Formula, Symmetry, Case, Theory, Remark, Result
cubic Laves phase LaPt2, -, "Au_{Pt}, 1 out of 16", WC, -, density of electronic states g(E) within roughly 0.4 eV on either side of the Fermi level 0.519 states/eV per atom
orthorhombic Co2Pt, Pnma, "neutral v_{Co} (site 2 of 2), 24-atom host supercell", SOGGA11, -, density of electronic states g(E) within roughly 0.4 eV on either side of the Fermi level 1.261 states/eV per atom; electron spin polarization in an energy window around E_F -55.29 %; total magnetization of the cell 29.78 μ_B; max. atomic spin moment m_s 1.890 μ_B
monoclinic Ga4AlBN4Bi2, Cm, -, HSE, -, density of electronic states g(E) within roughly 0.4 eV on either side of the Fermi level 0.151 states/eV per atom
monoclinic TaAu4, C2/m, "neutral H_{i}, 30-atom host supercell", GGA-PBEsol, -, density of electronic states g(E) within roughly 0.4 eV on either side of the Fermi level 0.593 states/eV per atom
1T-silicon ditelluride, P-3m1, -, HSE, -, density of electronic states g(E) within roughly 0.4 eV on either side of the Fermi level 0.303 states/eV per atom
orthorhombic ordered PtIn0.75Ga0.25, Fmmm, -, GGA-PBEsol, -, density of electronic states g(E) within roughly 0.4 eV on either side of the Fermi level 0.397 states/eV per atom
tetragonal YCoAl5, P4/mmm, "Fe_{Co}, doped with 25% iron", OFR2, -, density of electronic states g(E) within roughly 0.4 eV on either side of the Fermi level 0.325 states/eV per atom
cubic K2HfTaO6, Fm-3m, -, HSE, -, density of electronic states g(E) within roughly 0.4 eV on either side of the Fermi level 0.398 states/eV per atom
LaY2Ga6, P-31m, -, r²SCAN, -, density of electronic states g(E) within roughly 0.4 eV on either side of the Fermi level 0.399 states/eV per atom
rhombohedral La2Rh3Zn, R-3m, -, HSE, -, density of electronic states g(E) within roughly 0.4 eV on either side of the Fermi level 0.346 states/eV per atom
trigonal Nb4Al2CN, P-3m1, -, GGA-PBEsol, -, density of electronic states g(E) within roughly 0.4 eV on either side of the Fermi level 0.399 states/eV per atom
triclinic Li2Ga22Ge3, P1, dopants far apart, LDA, -, density of electronic states g(E) within roughly 0.4 eV on either side of the Fermi level 0.369 states/eV per atom
Nb6WIr, Amm2, "neutral H interstitial, 32-atom cell", r²SCAN, -, density of electronic states g(E) within roughly 0.4 eV on either side of the Fermi level 0.620 states/eV per atom
ZrTa3C4, I4/mmm, "neutral Ta vacancy (site 1 of 2), 40-atom cell", HISS, -, density of electronic states g(E) within roughly 0.4 eV on either side of the Fermi level 0.189 states/eV per atom
rhombohedral MgSc4Ir2Cu, R-3m, "neutral Cu_{Ir}, 32-atom host supercell", EV93, -, density of electronic states g(E) within roughly 0.4 eV on either side of the Fermi level 0.675 states/eV per atom
rhombohedral ordered Hf0.5Zr0.25Ti0.25N, R-3m, "Mo_{Hf}, 1 out of 8", r²SCAN, -, density of electronic states g(E) within roughly 0.4 eV on either side of the Fermi level 0.341 states/eV per atom
MgSc14Hf, P4/mmm, "neutral Sc interstitial, 32-atom cell", GGA-PBEsol, -, density of electronic states g(E) within roughly 0.4 eV on either side of the Fermi level 1.517 states/eV per atom
Ti2MnPt2CuAl2, P-4m2, -, HISS, -, density of electronic states g(E) within roughly 0.4 eV on either side of the Fermi level 0.127 states/eV per atom
trigonal Nb3Si5C8, P3m1, "N_{C} (site 4 of 8), doped with 4.17% nitrogen", HSE, doubtful: the cell isn't fully relaxed, density of electronic states g(E) within roughly 0.4 eV on either side of the Fermi level 0.273 states/eV per atom
tetragonal Sr2Ir3AgSn4, P-4m2, -, HISS, -, density of electronic states g(E) within roughly 0.4 eV on either side of the Fermi level 0.494 states/eV per atom
tetragonal MoIr6Ga, P4/mmm, -, OFR2, -, density of electronic states g(E) within roughly 0.4 eV on either side of the Fermi level 0.620 states/eV per atom
orthorhombic CuFe2S3, Pnma, "Cl_{S} (next to 2 Cu and 2 Fe), 1 out of 12", optB88-vdW, "doubtful: the run may have ended in a false, metastable or unconverged electronic or spin state", density of electronic states g(E) within roughly 0.4 eV on either side of the Fermi level 0.718 states/eV per atom
tetragonal cobalt distannide, I4/mcm, -, HSEsol, -, density of electronic states g(E) within roughly 0.4 eV on either side of the Fermi level 0.309 states/eV per atom
hexagonal AuIn, P63/mmc, -, r²SCAN, -, density of electronic states g(E) within roughly 0.4 eV on either side of the Fermi level 0.384 states/eV per atom
cubic HfFe5, F-43m, "neutral v_{Hf}, 24-atom host supercell", GGA-PBEsol, -, density of electronic states g(E) within roughly 0.4 eV on either side of the Fermi level 0.928 states/eV per atom; electron spin polarization in an energy window around E_F -5.06 %; total magnetization of the cell 39.38 μ_B; max. atomic spin moment m_s 2.840 μ_B
NbFeB4, P6/mmm, "neutral Nb vacancy, 24-atom cell", HSEsol, -, density of electronic states g(E) within roughly 0.4 eV on either side of the Fermi level 0.256 states/eV per atom
tetragonal MgSc3Ru2, P4/mmm, "Ag_{Mg}, doped with 11.1% silver", OFR2, -, density of electronic states g(E) within roughly 0.4 eV on either side of the Fermi level 0.600 states/eV per atom
SrMg2Au4Al, R-3m, -, BEEF-vdW, -, density of electronic states g(E) within roughly 0.4 eV on either side of the Fermi level 0.362 states/eV per atom
AuAsTe, P-1, "neutral Ar interstitial, 30-atom cell", GGA-PBEsol, -, density of electronic states g(E) within roughly 0.4 eV on either side of the Fermi level 0.351 states/eV per atom
Ta4AlC3 MAX phase, -, -, LDA, -, density of electronic states g(E) within roughly 0.4 eV on either side of the Fermi level 0.305 states/eV per atom
orthorhombic In4NP2As, Pmm2, "neutral v_{In} (next to 2 As and 2 P), 32-atom host supercell", LDA, -, density of electronic states g(E) within roughly 0.4 eV on either side of the Fermi level 0.276 states/eV per atom
Ca2RhPt3Si4, C222, "Ge substituting for Si (site 3 of 3), 1 in 12", r²SCAN, -, density of electronic states g(E) within roughly 0.4 eV on either side of the Fermi level 0.365 states/eV per atom